DFT results

r2SCAN predicts that ScMgRh4In2 (#123) has an imaginary part of the dielectric constant due to interband transitions at 0.5 eV of 30, an imaginary part of the dielectric constant due to interband transitions at 0.75 eV of 33, an imaginary part of the dielectric constant due to interband transitions at 1 eV of 31, an imaginary part of the dielectric constant due to interband transitions at 1.25 eV of 27, an imaginary part of the dielectric constant due to interband transitions at 1.5 eV of 26 and an imaginary part of the dielectric constant due to interband transitions at 2 eV of 20. HSE06 gives Na6TiCl8 (#166) a maximum absolute site-projected moment within Ti spheres of 1.59 μB. r²SCAN+rVV10 shifted to the HSE06 gap predicts that K2BaGeSe4 (#121) has a refractive index in the long-wavelength limit of 2.24, an optical dielectric constant of 5.03, a n(589 nm) of 2.38, a long-wavelength Δn of 0.057, a birefringence at a wavelength of 589 nm of 0.068 and an optical absorption edge at 1 μm⁻¹ (direct transitions only) of 3.16 eV. HSE06 predicts that Na5RuO5 (#12) has a calculated minimum direct band gap of 1.53 eV. r2SCAN predicts that Cr4RhIr (F-43m) has a shear modulus of 143 GPa, a modulus of elasticity of 368 GPa, a Poisson ratio (ν) of 0.29, a density ρ of 11.5 g/cm^3, a bulk modulus (K) of 288 GPa and a universal anisotropy index (5G_V/GR + KV/KR − 6) of 0.10. r²SCAN + spin-orbit coupling predicts that CuSi2P3 (#9) has a valence-band spin splitting of 1 meV and a conduction-band spin splitting Δc of 0.00 meV. r²SCAN+rVV10 shifted to the HSE06 gap predicts that moctezumite (PbUTe2O8) has a principal index of refraction at λ = 589 nm with vibration direction 19° from c of 2.16, a refractive index at 589 nm for light polarized along b of 2.26 and a real part of the refractive index at 589 nm with the electric field 24° off the a axis of 2.29. r²SCAN + spin-orbit coupling predicts that Ca5Sb2Te2 (#64) has a r2SCAN band gap with spin-orbit coupling of 0.89 eV. r²SCAN+rVV10 predicts that HgIn2Te2 (P21/m) has an imaginary part of the dielectric constant due to interband transitions at 0.5 eV of 31, an imaginary part of the dielectric constant due to interband transitions at 0.75 eV of 23, an imaginary part of the dielectric constant due to interband transitions at 1 eV of 11, an imaginary part of the dielectric constant due to interband transitions at 1.25 eV of 10, an imaginary part of the dielectric constant due to interband transitions at 1.5 eV of 13 and an imaginary part of the dielectric constant due to interband transitions at 2 eV of 16. r²SCAN+rVV10 gives Ca3GeTe4 (#31) a me* along b of 0.21 m₀, a c-axis electron effective mass of 0.21 m₀ and an effective mass of electrons along the crystallographic a axis of 28 m₀. r2SCAN gives Ti4SiAsN2 (#187) an unscreened free-electron (Drude) plasma energy of 4.04 eV, a lowest principal unscreened plasma frequency of 2.91 eV, a lowest plasmon energy ħω_pl of 16.53 eV, a solar-weighted absorptance of an optically thick sample of 40 %, a light transmittance τv of a 10 nm layer of 20 % and a width of the photon-energy range with hyperbolic dispersion of 0.00 eV. r2SCAN gives CrO2 (Pnma) a Curie point Tc of 797 K, a mean-field transition temperature TMF of 1100 K, a θCW of 1100 K and a total magnon bandwidth W_mag of 435 meV. As measured, CrO2 (P42/mnm) has a Curie temperature of 400 K. r²SCAN+rVV10 gives NpOBr4 (#87) an average volume per atom of 30 A^3/atom. r2SCAN gives SrAg2GaGe (#107) a width of the photon-energy range with hyperbolic dispersion of 0.00 eV and a mean ε2 over 800–2500 nm (interband only, no Drude term) of 17. r2SCAN predicts that CdRhPuO6 (#163) has a distance to the convex hull of 56 meV atom⁻¹, an E_coh of 4.72 eV atom⁻¹, a density ρ of 7.93 g/cm^3 and an E_form (SOC) of -1.806 eV atom⁻¹. r2SCAN gives Y2Mo2Si2C (C2/m) a minimum molybdenum–carbon bond distance d_min of 2.00 Å, a nearest-neighbour Si–Si distance of 2.47 Å and a minimum yttrium–carbon bond distance d_min of 2.60 Å.